First-principles data

With EAM (force field), we obtain for TiPt2Al5 (space group I4/mmm) (+1.2% uniaxial strain along [100]) an energy relative to the unstrained cell of 0.608 meV/atom and a uniaxial stress, positive in tension of 1.029 GPa.
With SevenNet-l3i5 (machine-learned potential), we obtain for MnFePtCo intermetallic (space group Imm2, No. 44) (under uniaxial strain of -1.2% in the [100] direction) an energy relative to the unstrained cell of -0.156 meV/atom and a uniaxial stress, positive in tension of 0.332 GPa.
With DFT-PBEsol, we obtain for CuAlSSe (space group I212121) (+3% biaxial strain in the (010) plane, other dimensions held) (remark: doubtful: two programs disagree under PBEsol) an energy relative to the unstrained cell of 17.82 meV/atom.
With MACE-MPA-0 (machine-learned potential), we obtain for chromium(III) nitride (space group I4/mmm, No. 139) (under uniaxial strain of -3% in the [100] direction) an energy relative to the unstrained cell of 1.626 meV/atom and a uniaxial stress, positive in tension of -2.719 GPa.
Calculations on the tantalum niobium boride TaNbB3 (space group Amm2, No. 38) (under uniaxial strain of +1% in the [010] direction) with MACE-MPA-0 (machine-learned potential) yield an energy relative to the unstrained cell of 0.977 meV/atom and a uniaxial stress, positive in tension of 3.064 GPa.
With PET-OMAD-S (machine-learned potential), we obtain for Zn3Al4Ga (space group R-3m) (+1.2% shear strain between [1-100] and [11-20]) an energy relative to the unstrained cell of 0.201 meV/atom and a shear stress of 0.311 GPa.
Calculations on CoAgCu3 intermetallic (space group R3m, No. 160) (-3% (0001) biaxial strain) with EAM (force field) yield an energy relative to the unstrained cell of 17.04 meV/atom and a mean in-plane stress, positive in tension of -7.617 GPa.
With DFT-PBEsol, we obtain for O3-sodium cobalt oxide (space group R-3m, No. 166) (under uniaxial strain of +0.5% in the [1-100] direction) an energy relative to the unstrained cell of 0.172 meV/atom and a uniaxial stress, positive in tension of 1.416 GPa.
With PET-OMAD-S (machine-learned potential), we obtain for the barium technetium selenide Ba2TcSe4 (space group I4/mmm, No. 139) (+2.4% (100) biaxial strain, out-of-plane dimension fixed) an energy relative to the unstrained cell of 11.40 meV/atom and a mean in-plane stress, positive in tension of 2.599 GPa.
With PET-OMat-S (machine-learned potential), we obtain for HoSe (space group I4/mmm) (+3% uniaxial strain along [100], other dimensions held) an energy relative to the unstrained cell of 6.316 meV/atom and a uniaxial stress, positive in tension of 2.839 GPa.
With rev-vdW-DF2, we obtain for the zirconium titanium platinum sulfide Zr2TiPtS8 (space group P2/m, No. 10) (under uniaxial strain of +1.2% in the [010] direction) an energy relative to the unstrained cell of 1.168 meV/atom and a uniaxial stress, positive in tension of 1.609 GPa.
With PET-OMAD-S (machine-learned potential), we obtain for In5GaN2As4 (space group Cm) (-2% biaxial strain in the (010) plane) an energy relative to the unstrained cell of 6.786 meV/atom and a mean in-plane stress, positive in tension of -2.443 GPa.
Calculations on orthorhombic inverse perovskite Ca3SiO (space group Pnma, No. 62) (under uniaxial strain of -1.5% in the [100] direction) with MACE-MPA-0 (machine-learned potential) yield an energy relative to the unstrained cell of 1.631 meV/atom and a uniaxial stress, positive in tension of -1.623 GPa.
With DFT (r2SCAN), we obtain for actinium sesquioxide (space group P-3m1, No. 164) (-1% (0001) biaxial strain) an energy relative to the unstrained cell of 2.617 meV/atom and a mean in-plane stress, positive in tension of -2.202 GPa.
With DFT-PBEsol, we obtain for Cs2NiBrCl5 (space group I4mm) (+2.4% biaxial strain in the (001) plane) an energy relative to the unstrained cell of 1.637 meV/atom and a mean in-plane stress, positive in tension of 0.427 GPa.
Calculations on Ru3Ir intermetallic (space group P3m1, No. 156) (-2.4% (0001) biaxial strain) with PET-OMAD-S (machine-learned potential) yield an energy relative to the unstrained cell of 35.41 meV/atom and a mean in-plane stress, positive in tension of -18.67 GPa.
Calculations on BaRu2Ge2 (space group Fddd) (+1.5% biaxial strain in the (010) plane) with PET-OMAD-S (machine-learned potential) yield an energy relative to the unstrained cell of 5.122 meV/atom and a mean in-plane stress, positive in tension of 2.505 GPa.
With PET-OMAD-S (machine-learned potential), we obtain for ZrTaNb6 intermetallic (space group Amm2, No. 38) (shear strain of +1.2% between the [001] and [010] directions) an energy relative to the unstrained cell of 0.115 meV/atom and a shear stress of 0.152 GPa.
With GFN1-xTB (tight binding), we obtain for 4H-germanium (space group P6_3/mmc, No. 194) (under uniaxial strain of +3% in the [0001] direction) an energy relative to the unstrained cell of 6.943 meV/atom and a uniaxial stress, positive in tension of 2.970 GPa.
Calculations on cinnabar (mercury(II) sulfide) (-1.5% (11-20) biaxial strain) with DFT (LDA) yield an energy relative to the unstrained cell of 3.099 meV/atom and a mean in-plane stress, positive in tension of -1.571 GPa.
Calculations on chalcopyrite cadmium tin diarsenide (uniaxial ε_[100] = +2%, ε⊥ = 0) with MACE-MPA-0 (machine-learned potential) yield an energy relative to the unstrained cell of 2.168 meV/atom and a uniaxial stress, positive in tension of 1.160 GPa.
With rev-vdW-DF2, we obtain for Sb2Ga2SSe5 (space group Cm, No. 8) (under uniaxial strain of +0.75% in the [001] direction) an energy relative to the unstrained cell of 0.217 meV/atom and a uniaxial stress, positive in tension of 0.433 GPa.
With PET-OMat-S (machine-learned potential), we obtain for Y4Zn3Ga (space group R-3m) (+3.6% uniaxial strain along [1-100]) an energy relative to the unstrained cell of 7.770 meV/atom and a uniaxial stress, positive in tension of 2.929 GPa.
Calculations on Ge3SeTe2 (space group Pmmn, No. 59) (-1% (100) biaxial strain) with DFT (r2SCAN) yield an energy relative to the unstrained cell of 1.256 meV/atom and a mean in-plane stress, positive in tension of -0.728 GPa.